DFT results

Q: What does r²SCAN give for La substituting for Y (next to 3 S and 3 Se) in Y8CSe3S4 (R-3m) (1 in 16)?
A: The lattice constant a is 7.968 Å, the lattice constant c is 19.27 Å, the mean distance from the doped site to its 6 nearest neighbours is 2.898 Å and the change in volume per atom is 1.423 %.

Task: estimate the WC result for a substitutional lead impurity at the silver site (Pb_Ag) in Ag2IrF6 (P-31m) (with 25% lead).
Answer: density of states within about 0.4 eV of the Fermi level 0.716 states/eV per atom, spin polarisation near the Fermi level -21.27 %, net spin moment of the cell 0.988 μB and largest spin moment on one atom 0.326 μB

Task: estimate the AM05 result for SrLa2Cu3Ag3 (P-62m).
Answer: density of states within about 0.4 eV of the Fermi level 0.643 states/eV per atom

Task: estimate the SG4 result for YRuPbSi (P21/m).
Answer: computed band gap 0.00 eV

Task: estimate the EV93 result for anti-Ruddlesden–Popper Ca4As2O (I4/mmm).
Answer: hole mass (harmonic mean over directions) 0.387 m_e

Task: estimate the PET-OMat-S (machine-learned potential) result for ZrTiV4N2 (Imma).
Answer: formation energy -0.87 eV/atom

Task: estimate the PBEsol result for Nb4Pd3Pt9 (Cm).
Answer: density of states within about 0.4 eV of the Fermi level 0.579 states/eV per atom and energy of mixing from NbPt3 and NbPd3 in the Pmmn structure -14.29 meV/atom

Task: estimate the LDA result for the (110) surface of Pd2AgSn (Fm-3m) (4.5 Å film).
Answer: work function 4.81 eV

Q: What does HSE06 give for the (0 1 0) HfSn2SiO8 surface (Immm) (9.8 Å thin film)?
A: The computed smallest direct gap is 2.689 eV.

Task: estimate the HSE06 result for a two-dimensional (2D) nanosheet of In2ZrI6 (R-3) (2 layers thick) (remark: doubtful: the run may have ended in a false, metastable or unconverged electronic or spin state).
Answer: computed smallest direct gap 2.008 eV

Q: What does PBEsol give for TiCo7Al8 (Cmmm) (middle pair)?
A: The density of states within about 0.4 eV of the Fermi level is 0.599 states/eV per atom, the spin polarisation near the Fermi level is 18.97 %, the net spin moment of the cell is 4.381 μB, the largest spin moment on one atom is 0.551 μB and the interaction energy of the pair (negative for attraction) is -0.470 eV.

Q: What does r²SCAN give for N substituting for C in Y6C2PS3 (C2/m) (1 in 6)?
A: The lattice constant a is 6.588 Å, the lattice constant b is 11.40 Å, the lattice constant c is 6.738 Å, the mean distance from the doped site to its 6 nearest neighbours is 2.549 Å and the change in volume per atom is -0.796 %.